| Compound | Space group | System | Theory | Remark | Result |
|---|---|---|---|---|---|
| PbSe | Cmcm | interstitial In | a hydrogen-like model (on r2SCAN+rVV10's band mass) | a hydrogen-like estimate | donor ionisation energy E$_C$ − E$_D$ calculated with HSE06 0.00 eV |
| MgCd$_2$Se$_2$S | Cmc2$_1$ | interstitial Hg (Hg$_{\mathrm{i}}$) | the study of a defect in HSE06 (with r2SCAN+rVV10's lattice and size correction) | - | donor ionisation energy E$_C$ − E$_D$ calculated with HSE06 1.07 eV; deepest defect energy level above the VBM or below the CBM, whichever is closer (DFT-HSE06) 1.17 eV |
| CsPrSe$_2$ | R$\bar{3}$m | interstitial Si (Si$_{\mathrm{i}}$) | the study of a defect in HSE06 (with r2SCAN+rVV10's lattice and size correction) | 4f levels left out | donor ionisation energy E$_C$ − E$_D$ calculated with HSE06 0.70 eV; deepest defect energy level above the VBM or below the CBM, whichever is closer (DFT-HSE06) 0.87 eV |
| vanadium pentoxide (V$_2$O$_5$) | Pnma | Br replacing O (Br$_{\mathrm{O}}$) | the study of a defect in HSE06 (with r2SCAN+rVV10's lattice and size correction) | - | donor ionisation energy E$_C$ − E$_D$ calculated with HSE06 1.37 eV; deepest defect energy level above the VBM or below the CBM, whichever is closer (DFT-HSE06) 1.37 eV |
| YScN$_2$ | R$\bar{3}$m | Te replacing N (Te$_{\mathrm{N}}$) | a hydrogen-like model (on r2SCAN's band mass) | a hydrogen-like estimate | donor ionisation energy E$_C$ − E$_D$ calculated with HSE06 0.00 eV; deepest defect energy level above the VBM or below the CBM, whichever is closer (DFT-HSE06) 0.00 eV |
| CaMo$_2$O$_7$ | P2$_1$ | vanadium replacing Mo | the study of a defect in HSE06 (with r2SCAN's lattice and size correction) | - | donor ionisation energy E$_C$ − E$_D$ calculated with HSE06 3.39 eV; defect acceptor ionization energy E$_A$ − E$_V$ calculated with HSE06 1.89 eV; deepest defect energy level above the VBM or below the CBM, whichever is closer (DFT-HSE06) 1.89 eV |
| hafnium oxide (HfO$_2$) | Pca2$_1$ | Mo replacing Hf (Mo$_{\mathrm{Hf}}$) | the study of a defect in HSE06 (with r2SCAN's lattice and size correction) | - | donor ionisation energy E$_C$ − E$_D$ calculated with HSE06 3.63 eV; defect acceptor ionization energy E$_A$ − E$_V$ calculated with HSE06 3.81 eV; deepest defect energy level above the VBM or below the CBM, whichever is closer (DFT-HSE06) 2.46 eV |
| Sr$_2$SBr$_2$ | P$\bar{3}$m1 | F replacing S (F$_{\mathrm{S}}$) | the study of a defect in HSE06 (with r2SCAN+rVV10's lattice and size correction) | - | donor ionisation energy E$_C$ − E$_D$ calculated with HSE06 0.93 eV; defect acceptor ionization energy E$_A$ − E$_V$ calculated with HSE06 4.39 eV; deepest defect energy level above the VBM or below the CBM, whichever is closer (DFT-HSE06) 0.93 eV |
| Sb8Se3S9 | P-1 | interstitial Cu | the study of a defect in HSE06 (with r2SCAN+rVV10's lattice and size correction) | - | donor ionisation energy E$_C$ − E$_D$ calculated with HSE06 0.51 eV; defect acceptor ionization energy E$_A$ − E$_V$ calculated with HSE06 1.28 eV; deepest defect energy level above the VBM or below the CBM, whichever is closer (DFT-HSE06) 0.51 eV |
| BeGeAsP | Cc | In on Be's site | a hydrogen-like model (on r2SCAN's band mass) | a hydrogen-like estimate | donor ionisation energy E$_C$ − E$_D$ calculated with HSE06 0.04 eV; deepest defect energy level above the VBM or below the CBM, whichever is closer (DFT-HSE06) 0.04 eV |
| ZnInGeAs$_3$ | Cm | interstitial Si (Si$_{\mathrm{i}}$) | a hydrogen-like model (on r2SCAN+rVV10's band mass) | a hydrogen-like estimate | donor ionisation energy E$_C$ − E$_D$ calculated with HSE06 0.00 eV; deepest defect energy level above the VBM or below the CBM, whichever is closer (DFT-HSE06) 0.02 eV |
| CdZn$_4$Te$_4$Se | Imm2 | Cr replacing Zn (Cr$_{\mathrm{Zn}}$) | the study of a defect in HSE06 (with r2SCAN+rVV10's lattice and size correction) | - | donor ionisation energy E$_C$ − E$_D$ calculated with HSE06 1.97 eV; defect acceptor ionization energy E$_A$ − E$_V$ calculated with HSE06 1.43 eV; deepest defect energy level above the VBM or below the CBM, whichever is closer (DFT-HSE06) 0.61 eV |
| GeSeS | P2$_1$/c | vanadium replacing Ge | the study of a defect in HSE06 (with r2SCAN+rVV10's lattice and size correction) | - | donor ionisation energy E$_C$ − E$_D$ calculated with HSE06 2.40 eV; defect acceptor ionization energy E$_A$ − E$_V$ calculated with HSE06 1.50 eV; deepest defect energy level above the VBM or below the CBM, whichever is closer (DFT-HSE06) 1.23 eV |
| Al$_2$WO$_6$ | P$\bar{3}$1m | Ni replacing Al (Ni$_{\mathrm{Al}}$) | the study of a defect in HSE06 (with r2SCAN's lattice and size correction) | - | donor ionisation energy E$_C$ − E$_D$ calculated with HSE06 3.00 eV; defect acceptor ionization energy E$_A$ − E$_V$ calculated with HSE06 0.97 eV; deepest defect energy level above the VBM or below the CBM, whichever is closer (DFT-HSE06) 0.97 eV |
| wurtzite gallium nitride | - | Sb replacing Ga (Sb$_{\mathrm{Ga}}$) | the study of a defect in HSE06 (with r2SCAN's lattice and size correction) | - | donor ionisation energy E$_C$ − E$_D$ calculated with HSE06 0.39 eV; deepest defect energy level above the VBM or below the CBM, whichever is closer (DFT-HSE06) 0.51 eV |
| Be$_2$Sn$_2$AsP$_3$ | C2 | O replacing P (O$_{\mathrm{P}}$) | the study of a defect in HSE06 (with r2SCAN's lattice and size correction) | - | donor ionisation energy E$_C$ − E$_D$ calculated with HSE06 1.24 eV; defect acceptor ionization energy E$_A$ − E$_V$ calculated with HSE06 0.24 eV; deepest defect energy level above the VBM or below the CBM, whichever is closer (DFT-HSE06) 0.24 eV |